Calculated properties

[r2SCAN+rVV10 with HSE06 band edges] monoclinic Ga2InSb3 [No. 9], interstitial hydrogen, under the most favorable growth conditions for the defect: formation energy at the VBM for charge state +1 = 1.59 eV, formation energy at the VBM for charge state -1 = 2.41 eV
[r2SCAN with HSE06 band edges] wurtzite AlN, nitrogen-site phosphorus, under the most favorable growth conditions for the defect: formation energy at the VBM for charge state +4 = 0.70 eV, formation energy at the VBM for charge state +3 = 0.66 eV, formation energy at the VBM for charge state +2 = 1.10 eV, formation energy at the VBM for charge state +1 = 1.60 eV, formation energy at the VBM for charge state 0 = 2.77 eV, formation energy at the VBM for charge state -1 = 8.61 eV
[r2SCAN with HSE06 band edges] tetragonal O6Sc2Te [No. 136], tellurium-site vacancy, under the most favorable growth conditions for the defect: formation energy at the VBM for charge state -3 = 16.39 eV, formation energy at the VBM for charge state -4 = 18.54 eV, formation energy at the VBM for charge state -6 = 24.92 eV
[r2SCAN with HSE06 band edges] monoclinic IrP2 [No. 14], interstitial hydrogen, under the most favorable growth conditions for the defect (remark: further charges may be stable): formation energy at the VBM for charge state +1 = 1.21 eV, formation energy at the VBM for charge state 0 = 2.29 eV, formation energy at the VBM for charge state -1 = 3.34 eV
[r2SCAN with HSE06 band edges] trigonal Fr3LuO8P2 [No. 164], lutetium-site hafnium, under the most favorable growth conditions for the defect (remark: further charges may be stable): formation energy at the VBM for charge state +1 = -3.61 eV
[r2SCAN+rVV10 with HSE06 band edges] triclinic SeTe [No. 1], selenium-site phosphorus, 1a (0.73, 0.77, 0.84), allowed μi giving the lowest defect ΔHf (remark: further charges may be stable): formation energy at the VBM for charge state +3 = 1.41 eV, formation energy at the VBM for charge state +2 = 1.40 eV, formation energy at the VBM for charge state +1 = 1.04 eV, formation energy at the VBM for charge state -1 = 1.20 eV
[r2SCAN+rVV10 with HSE06 band edges] monoclinic BRbSe3 [No. 14], rubidium-site vacancy, under the most favorable growth conditions for the defect (remark: further charges may be stable): formation energy at the VBM for charge state 0 = 0.84 eV, formation energy at the VBM for charge state -1 = 1.39 eV
[r2SCAN+rVV10 with HSE06 band edges] CaMg2Bi2 [P-3m1], Al on Mg's site, in the growth that favours it most: formation energy at the VBM for charge state +1 = 0.06 eV, formation energy at the VBM for charge state 0 = 0.97 eV, formation energy at the VBM for charge state -1 = 1.91 eV